Relaxed structures from a DFT study of Ta(NtBu)(NEt2)3 adsorbed on Si(100)-(2×1), with one NH2 and one H on each dimer, and every NH2 on the same side of the row

They can include metastable forms and reference structures, such as a clean host or a free molecule. Learned potentials proposed many of the starting structures, and made any amorphous part.

A slab (H56N8Si112), relaxed in r2SCAN+rVV10 with the first 64 atoms held:
176
Lattice="15.3747 0 0 0 15.3747 0 0 0 28" pbc="T T F"
H 1.139 0 5.006
H 2.704 0 5.006
H 4.983 0 5.006
H 6.548 0 5.006
H 8.827 0 5.006
H 10.392 0 5.006
H 12.671 0 5.006
H 14.235 0 5.006
H 1.137 3.844 5
H 2.707 3.844 5
H 4.98 3.844 5
H 6.551 3.844 5
H 8.824 3.844 5
H 10.395 3.844 5
H 12.668 3.844 5
H 14.238 3.844 5
H 1.139 7.687 5.006
H 2.704 7.687 5.006
H 4.983 7.687 5.006
H 6.548 7.687 5.006
H 8.827 7.687 5.006
H 10.392 7.687 5.006
H 12.671 7.687 5.006
H 14.235 7.687 5.006
H 1.137 11.531 5
H 2.707 11.531 5
H 4.98 11.531 5
H 6.551 11.531 5
H 8.824 11.531 5
H 10.395 11.531 5
H 12.668 11.531 5
H 14.238 11.531 5
Si 0 0 5.928
Si 3.844 0 5.928
Si 7.687 0 5.928
Si 11.531 0 5.928
Si 0 3.844 5.928
Si 3.844 3.844 5.928
Si 7.687 3.844 5.928
Si 11.531 3.844 5.928
Si 0 7.687 5.928
Si 3.844 7.687 5.928
Si 7.687 7.687 5.928
Si 11.531 7.687 5.928
Si 0 11.531 5.928
Si 3.844 11.531 5.928
Si 7.687 11.531 5.928
Si 11.531 11.531 5.928
Si 0 1.922 7.287
Si 3.844 1.922 7.287
Si 7.687 1.922 7.287
Si 11.531 1.922 7.287
Si 0 5.766 7.287
Si 3.844 5.766 7.287
Si 7.687 5.766 7.287
Si 11.531 5.766 7.287
Si 0 9.609 7.287
Si 3.844 9.609 7.287
Si 7.687 9.609 7.287
Si 11.531 9.609 7.287
Si 0 13.453 7.287
Si 3.844 13.453 7.287
Si 7.687 13.453 7.287
Si 11.531 13.453 7.287
Si 1.922 1.955 8.644
Si 5.766 1.956 8.646
Si 9.609 1.956 8.646
Si 13.453 1.954 8.644
Si 1.922 5.735 8.643
Si 5.767 5.734 8.645
Si 9.608 5.734 8.644
Si 13.453 5.735 8.643
Si 1.922 9.641 8.644
Si 5.766 9.643 8.646
Si 9.609 9.642 8.644
Si 13.453 9.641 8.645
Si 1.921 13.42 8.642
Si 5.767 13.424 8.646
Si 9.607 13.424 8.645
Si 13.453 13.418 8.642
Si 1.92 -0.001 9.917
Si 5.769 0.003 9.925
Si 9.605 0.003 9.924
Si 1.922 7.687 9.921
Si 5.766 7.688 9.921
Si 9.61 7.688 9.921
Si 13.453 7.687 9.922
Si 13.454 15.372 9.916
Si 1.923 3.846 10.082
Si 5.771 3.845 10.085
Si 9.607 3.845 10.085
Si 13.454 3.846 10.082
Si 1.92 11.531 10.081
Si 5.764 11.534 10.084
Si 9.607 11.532 10.081
Si 13.452 11.531 10.084
Si 0.001 7.681 11.24
Si 3.844 7.683 11.238
Si 7.688 7.684 11.239
Si 11.532 7.681 11.241
Si -0.001 15.363 11.237
Si 3.842 15.369 11.234
Si 11.532 15.363 11.233
Si 7.688 0.01 11.253
Si 0.001 3.842 11.481
Si 3.846 3.84 11.478
Si 7.689 3.832 11.492
Si 11.532 3.843 11.48
Si 0.001 11.521 11.481
Si 3.84 11.523 11.482
Si 7.686 11.525 11.483
Si 11.527 11.52 11.48
Si 3.826 1.813 12.718
Si 11.538 1.812 12.711
Si 15.366 1.812 12.717
Si 3.843 5.865 12.727
Si 7.687 5.865 12.727
Si 11.534 5.865 12.733
Si 15.371 5.865 12.732
Si 0.02 9.498 12.728
Si 3.863 9.499 12.73
Si 7.708 9.5 12.731
Si 11.553 9.498 12.73
Si -0.001 13.547 12.727
Si 11.538 13.546 12.724
Si 3.838 13.552 12.725
Si 7.689 13.554 12.728
Si 7.685 1.818 12.765
Si 1.921 6.484 13.941
Si 5.764 6.485 13.94
Si 9.607 6.485 13.942
Si 1.92 14.177 13.942
Si 5.763 14.167 13.937
Si 9.616 14.168 13.938
Si 13.455 14.182 13.932
Si 1.898 1.221 13.967
Si 5.728 1.206 13.971
Si 9.641 1.207 13.972
Si 13.45 1.239 13.963
Si 13.452 6.484 13.951
Si 1.95 8.9 13.972
Si 5.794 8.902 13.971
Si 9.64 8.902 13.972
Si 13.484 8.899 13.971
H 1.925 5.948 15.341
H 5.764 5.949 15.339
H 9.605 5.95 15.341
H 1.924 13.641 15.342
H 5.762 13.639 15.341
H 9.614 13.64 15.343
H 13.451 13.641 15.331
H 13.453 5.958 15.35
N 13.44 1.99 15.522
N 5.522 1.742 15.621
N 1.753 1.818 15.6
N 9.851 1.758 15.619
N 2.08 9.472 15.615
N 5.923 9.472 15.615
N 9.769 9.473 15.615
N 13.62 9.474 15.613
H 1.498 2.794 15.687
H 2.331 10.446 15.726
H 6.179 10.444 15.728
H 10.04 10.441 15.73
H 13.856 10.452 15.723
H 5.392 2.736 15.763
H 9.904 2.76 15.757
H 12.589 1.898 16.063
H 14.257 1.861 16.105
H 2.545 1.633 16.204
H 1.288 9.268 16.214
H 5.131 9.269 16.215
H 8.978 9.277 16.216
H 12.843 9.253 16.224
H 6.168 1.39 16.315
H 9.25 1.358 16.326

The free adsorbate (C16H39N4Ta), relaxed in r2SCAN+rVV10:
60
C16H39N4Ta
Ta -0.022 -0.124 0.081
C -0.458 3.499 -1.601
C 0.46 3.001 -0.477
C 1.922 3.236 -0.875
C 0.149 3.765 0.817
N 0.235 1.601 -0.267
H -0.268 2.937 -2.517
H -0.292 4.56 -1.799
H -1.504 3.358 -1.324
H 2.112 4.298 -1.049
H 2.159 2.686 -1.787
H 2.592 2.891 -0.085
H 0.803 3.427 1.622
H -0.885 3.585 1.118
H 0.292 4.84 0.681
C -4.266 -0.044 -0.314
C -2.929 0.255 -0.982
N -1.845 -0.619 -0.549
C -2.063 -2.042 -0.788
C -2.264 -2.409 -2.254
H -4.168 -0.022 0.773
H -4.658 -1.022 -0.599
H -5.007 0.702 -0.608
H -2.626 1.276 -0.748
H -3.051 0.21 -2.073
H -2.909 -2.411 -0.191
H -1.186 -2.59 -0.415
H -3.187 -1.983 -2.65
H -2.323 -3.493 -2.371
H -1.431 -2.038 -2.853
C 1.492 -3.585 -1.494
C 1.688 -2.495 -0.444
N 1.379 -1.146 -0.911
C 2.283 -0.624 -1.929
C 3.672 -0.28 -1.401
H 1.665 -4.57 -1.055
H 2.187 -3.471 -2.326
H 0.478 -3.558 -1.897
H 2.714 -2.544 -0.052
H 1.046 -2.714 0.42
H 2.371 -1.337 -2.759
H 1.824 0.275 -2.344
H 4.19 -1.159 -1.013
H 4.289 0.143 -2.196
H 3.594 0.453 -0.596
C 2.249 0.731 2.529
C 0.887 0.298 3.043
N 0.143 -0.469 2.051
C -0.749 -1.461 2.64
C -1.925 -0.858 3.4
H 2.779 1.318 3.282
H 2.141 1.343 1.631
H 2.856 -0.14 2.273
H 0.321 1.183 3.37
H 1.023 -0.329 3.936
H -1.142 -2.108 1.846
H -0.172 -2.117 3.31
H -2.577 -1.639 3.798
H -1.581 -0.249 4.238
H -2.511 -0.22 2.734
